DFT results

According to r2SCAN+rVV10, the Dy(0001)/LaCuO2(01-12) interface has a shortest distance across of 2.13 Å and an interface dipole of 0.83 eV.
At the a dielectric-dependent hybrid with spin–orbit coupling level, β-Al1.5In0.5O3/β-AlIn0.5Ga0.5O3 on β-Al1.5In0.5O3(001) (remark: this method failed a lab check: barrier for holes) shows a hole barrier from the first layer into the second of -0.309 eV.
At the r2SCAN+rVV10 level, the Ti9Se2(010)/cubic GeTe(100) interface shows a shortest distance across of 2.55 Å and an interface dipole of -0.23 eV.
At the r2SCAN level, the YCu5–4H-SiC(0001) interface shows an interface energy of 1.39 J/m².
According to HSE06 with spin–orbit coupling, the interface of ZnxCd1−xTe (x = 0.625) with Hg0.4375Cd0.5625S0.5625Se0.4375, pseudomorphic on GaSb(001) has an electron barrier from the first layer into the second of -1.489 eV, a hole barrier from the first layer into the second of 0.751 eV, a calculated first layer's gap of 1.615 eV and a calculated second layer's gap of 0.877 eV.
At the r2SCAN+rVV10 level, the ZrW2(110)/ZnSnF6(01-12) interface shows a shortest distance across of 2.05 Å and an interface dipole of -2.28 eV.
At the a dielectric-dependent hybrid with spin–orbit coupling level, the interface of β-(AlxGa1−x)2O3 (x = 0.25) with β-AlxIn1−xGaO3 (x = 0.75), pseudomorphic on β-Al0.5Ga1.5O3(010) (remark: this method failed a lab check: barrier for holes) shows a hole barrier from the first layer into the second of 0.004 eV.
According to r2SCAN, the Ba–InAlAs2(110) interface has an interface energy of -1.93 J/m².
At the r2SCAN+rVV10 with HSE06 band edges level, Nb2O5(100) with an AlInP2(100) [zincblende (110)] overlayer shows a valence offset (film less substrate) of 2.74 eV and a conduction offset (film less substrate) of 0.82 eV.
At the r2SCAN level, the Ni2In3–Ge(110) interface shows an interface energy of 0.82 J/m².
At the r2SCAN+rVV10 level, the Sr2Nb5O9(001)/cubic ZnS(110) interface (remark: this method failed a lab check: work of separation) shows a work of separation of 0.62 J/m².
At the r2SCAN+rVV10 level, the LaCuOSe(100)/LaAsTe(001) interface shows a work of separation of 1.02 J/m², a shortest distance across of 2.27 Å and an interface dipole of -0.66 eV.